Q: What does DFT (r2SCAN) give for tetragonal hafnium germanate (HfGeO₄) [P4/nbm] (remark: doubtful)?
A: The hole eff. mass (directional harmonic avg.) is 2.076 m₀.

Q: What does DFT-LDA give for the (110) facet of tetragonal RuIr₃ [P4/mmm] (film 9.5 angstroms in thickness)?
A: The electron work function is 5.27 eV.

Q: What does PET-OMat-S (machine-learned potential) give for the (110) facet of tetragonal TiCoAgAl [P4mm] (film 4.0 angstroms in thickness)?
A: The E_surf is 1.39 J/m².

Task: estimate the DFT-LDA result for Pb substituting for Se (site 2 of 2) in SeO2 [Pmc21] (6.25% Pb) (remark: doubtful).
Answer: theoretical largest gap near EF 1.498 eV

Task: estimate the hybrid DFT (HSE06) result for the point defect V_S (q = 0) (site 4 of 5) in monoclinic Zn₆S₅Se [Pm] (24 atoms per supercell, pure elements as reference).
Answer: E_f 4.08 eV

Q: What does DFT (PBEsol) give for the point defect Os_Ru in rhombohedral PdRuF₆ [R-3] (substituted fraction x = 1/4) (remark: doubtful: the cells may be in different spin or electronic states, so their differences needn't come from the stated change)?
A: The mean density of states in a window of roughly ±0.4 eV centred on EF is 0.655 states/eV per atom, the spin polarization P close to the Fermi level is -26.06 % and the total magnetization of the cell is 6.041 Bohr magnetons.

Task: estimate the hybrid DFT (HSE06) result for Sc2MnNiO6 [P21/c] (remark: not the ground state).
Answer: maximum site-projected spin moment 2.764 Bohr magnetons

Task: estimate the DFT (PBEsol) result for tetragonal Ir₄RhAl₅ [P4/mmm].
Answer: E_f -0.98 eV atom⁻¹

Q: What does HSE12 give for the point defect V_Bi (q = 0) (site 1 of 2) in orthorhombic Y₅SbBi₄ [Immm] (supercell of 30 atoms)?
A: The mean density of states in a window of roughly ±0.4 eV centred on EF is 0.152 states/eV per atom.

Q: What does DFT (PBEsol) give for the point defect V_Zn (q = 0) in rock-salt zinc(II) oxide [Fm-3m] (32-atom cell, Zn-rich growth conditions)?
A: The E_f is 3.80 eV.

Q: What does vdW-DF-C09 give for the point defect Hg_Ga in monoclinic YPd₈Ga₄ [C2/m] (substituted fraction x = 1/8) (remark: doubtful: it includes the strain energy of another functional's geometry)?
A: The energy of substitution is 1.06 eV.

Task: estimate the DFT-LDA result for the point defect Si_In in hexagonal Mg₄In₃ [P6₃/m] (dopant: Si, 8.33%).
Answer: mean density of states in a window of roughly ±0.4 eV centred on EF 0.415 states/eV per atom

Task: estimate the DFT (r2SCAN) result for the (10-10) facet of rhombohedral In₃Se [R-3m] (film 3.4 angstroms in thickness) (remark: doubtful).
Answer: electron work function 4.35 eV

Q: What does hybrid DFT (HSE06) give for a (110) film of Ti₂NbRu₃ (thickness ≈ 9 Å, indexed as {110} in the underlying cubic cell, Ir substituted for the outermost Ru)?
A: The theoretical bandgap energy is 0.00 eV.

Q: What does EAM (force field) give for rhombohedral PtNi₂Cu₃ [R-3m]?
A: The lowest optical phonon frequency at Γ (imaginary shown as negative) is 72.31 cm⁻¹.

Q: What does DFT (r2SCAN) give for the (010) facet of orthorhombic Pt₅Ni [Cmmm] (film 17.4 angstroms in thickness) (remark: doubtful)?
A: The E_surf is 1.90 J/m².

Q: What does BLYP give for the (110) facet of triclinic V₂Mo₁₃ [P-1] (film 8.3 angstroms in thickness)?
A: The mean density of states in a window of roughly ±0.2 eV centred on EF is 0.886 states/eV per atom.

Q: What does HISS give for the point defect Hᵢ (q = 0) in orthorhombic In₃AsS₂ [Immm] (supercell of 30 atoms)?
A: The mean density of states in a window of roughly ±0.4 eV centred on EF is 0.202 states/eV per atom.

Q: What does DFT (r2SCAN) give for Hf2ZrC2N [P3m1]?
A: The lattice constant a is 3.273 Å, the c-axis length is 8.015 Å, the crystallographic density Dx is 10.86 g/cm³, the nearest-neighbor distance averaged over all atoms is 2.292 Å and the shortest interatomic distance d_min is 2.267 Å.

Task: estimate the PET-OMAD-S+D3(BJ) (machine-learned potential) result for the point defect Ga_In (q = 0) in a sheet of InGa₃Se₃S (32 atoms per supercell, pure elements as reference).
Answer: E_f -0.39 eV

Task: estimate the hybrid DFT (HSE06) result for the point defect Sb_Mg in wurtzite magnesium selenide (substituted fraction x = 1/24).
Answer: theoretical largest gap near EF 1.346 eV, theoretical gap between the highest occupied and lowest unoccupied levels 1.346 eV, total magnetization of the cell 1 Bohr magnetons and maximum site-projected spin moment 0.404 Bohr magnetons
In the lab, undoped MgSe (zinc blende, F-43m) shows a band gap of 4.05 eV (300 K).

Task: estimate the hybrid DFT (HSE06) result for the point defect Ge_Ga in cubic Sc₆Ga₂N [Fm-3m] (substituted fraction x = 1/8).
Answer: mean density of states in a window of roughly ±0.4 eV centred on EF 0.721 states/eV per atom

Q: What does TASK give for the point defect V_At (q = 0) in a sheet of CdAt₂ (supercell of 36 atoms)?
A: The electron work function is 3.07 eV.

Q: What does WC give for the (100) surface of YScIn2N4 [I-4m2] (11.8 Å film)?
A: The conduction band minimum below the vacuum level is 2.93 eV.